Computed values

Q: What does HSE give for MnFe2Si3 in Cmmm (on the lattice of MnFe2Ge3)?
A: The D(E) averaged from about 0.2 eV below to about 0.2 eV above E_F is 0.323 states/eV per atom, the spin polarisation of the electronic states near the Fermi level is 2.82 % and the maximum site-projected spin moment is 3.702 Bohr magnetons.

Task: estimate the r²SCAN result for Zn3Al4Ga in R-3m (+3.6% shear strain between [1-100] and [11-20]).
Answer: D(E) averaged from about 0.2 eV below to about 0.2 eV above E_F 0.326 states/eV per atom, ΔE vs. the undeformed cell 1.254 meV atom⁻¹ and shearing stress (τ) 0.761 GPa

Task: estimate the MN15-L result for As₂GaIn₃Sb₂ in Pm.
Answer: D(E) averaged from about 0.2 eV below to about 0.2 eV above E_F 0.044 states/eV per atom

Q: What does v2-sregTM give for AgCuNi₂Sn₄ in P-3m1?
A: The D(E) averaged from about 0.2 eV below to about 0.2 eV above E_F is 0.408 states/eV per atom.

Task: estimate the r²SCAN+rVV10 result for CoNiSi₂Zr₂ in R-3m.
Answer: D(E) averaged from about 0.2 eV below to about 0.2 eV above E_F 0.712 states/eV per atom

Experimentally, unstrained CoPt (CuAuI type, P4/mmm) has an ordered moment of 1.6 μB (for Co, ordered).
Task: estimate the GGA-PBEsol result for CoPt in P-3m1 ((0001) in-plane biaxial strain of +1%).
Answer: D(E) averaged from about 0.2 eV below to about 0.2 eV above E_F 0.741 states/eV per atom, mean Fermi speed 4.692 10⁵ m/s, spin polarisation of the electronic states near the Fermi level -45.70 %, maximum site-projected spin moment 1.851 Bohr magnetons, orbital magnetic moment of the most magnetic element 0.083 Bohr magnetons and ΔE vs. the undeformed cell 4.085 meV atom⁻¹

Task: estimate the r²SCAN+rVV10 result for VSnS2Se2 in Pm (+4.5% biaxial strain in the (100) plane, other dimensions held).
Answer: D(E) averaged from about 0.2 eV below to about 0.2 eV above E_F 0.415 states/eV per atom, spin polarisation of the electronic states near the Fermi level 57.87 % and maximum site-projected spin moment 1.209 Bohr magnetons

Q: What does GGA-PBEsol give for C₃TiV₃ in R3m ((0001) in-plane biaxial strain of +3%)?
A: The D(E) averaged from about 0.2 eV below to about 0.2 eV above E_F is 0.719 states/eV per atom, the ΔE vs. the undeformed cell is 20.60 meV atom⁻¹ and the average in-plane normal stress (+ tensile, − compressive) is 10.81 GPa.